Computed values

With TASK, we obtain for half-Heusler SnCuMg (remark: not checked against measurements) a resistivity–mean free path product, constant-λ approximation of 10.7 ×10⁻¹⁶ Ω m².
With PBEsol, we obtain for α-Pt3Nb (DFT-r2SCAN optimised structure, a0 < c0 < b0) a ρ₀λ product along a (constant mean free path approximation) of 12.5 ×10⁻¹⁶ Ω m², a ρλ along the b axis at constant λ of 11.8 ×10⁻¹⁶ Ω m², a ρλ along the c axis at constant λ of 25.7 ×10⁻¹⁶ Ω m² and a ratio λ/⟨σ⟩ of mean free path to direction-averaged conductivity (constant λ) of 14.7 ×10⁻¹⁶ Ω m².
Calculations on LuTe3 in Cmcm (r2SCAN structure, axes a < c < b) with PBEsol (remark: without dispersion, so weakly bound layers or chains may lie too far apart) yield a ρ₀λ product along a (constant mean free path approximation) of 13.6 ×10⁻¹⁶ Ω m², a ρλ along the b axis at constant λ of 2990 ×10⁻¹⁶ Ω m², a ρλ along the c axis at constant λ of 13.6 ×10⁻¹⁶ Ω m² and a ratio λ/⟨σ⟩ of mean free path to direction-averaged conductivity (constant λ) of 20.3 ×10⁻¹⁶ Ω m².
Calculations on MgCu2-type CaAl2 with HSE06 (remark: not checked against measurements) yield a resistivity–mean free path product, constant-λ approximation of 11.4 ×10⁻¹⁶ Ω m².